Calculated properties

crystal & case & theory & remark & Mo 3d5/2 core-level binding energy relative to EF (calibrated against one experimental peak) [eV] & Mo 3d5/2 binding energy shift relative to the substrate peak [eV] \\
\hline
Mo(110) surface with a 1/2 ML (2×1) oxygen overlayer in threefold sites & surface Mo atom (bonded to O and 10 Mo, and to O of the adsorbate; 1.1 Å below the adsorbate-free surface's top heavy atom; one of 2 alike) beside intact adsorbed hexafluoroacetylacetone (enol), coverage 0.89 × 10¹⁴ cm⁻² & RPBE ΔSCF on r²SCAN+rVV10 geometries & its lab check passed, but had no case like this; at best metastable, as a reacted form is lower & 228.10 & 0.20 \\